clean Mo(110), C atom (in CO; bonded to O, and to 3 Mo of the surface; one of 2 alike) of the adsorbed product of the step W(CO)5* → W(CO)4* + CO* (earlier: W(CO)6 dissociates at its bond to CO), coverage 0.89 per nm² by r2SCAN+rVV10 (remark: the product may have lower forms) → bond length C-O 1.26 Å, shortest bond length C-Mo (to the surface) 1.95 Å, longest bond length C-Mo (to the surface) 2.34 Å, height above the adsorbate-free surface's top heavy atom 1.4 Å
a-InZnO (In:Zn = 2:1), O atom (neighbours In at 2.17 Å (which has 6 O), In at 2.20 Å (3 O), In at 2.23 Å (6 O), In at 2.34 Å (6 O); 3.5 Å from the defect) at an O vacancy (charge 0; the missing O was bonded to 3 In; nearest metals In at 1.7 Å, In at 1.8 Å, In at 2.8 Å, In at 3.3 Å and In at 3.7 Å) by HSE06 ΔSCF on r2SCAN geometries (remark: not checked against measurements; a learned potential made the glass) → core-level O 1s binding-energy shift (relative to its element's mean in the defect-free film) -0.34 eV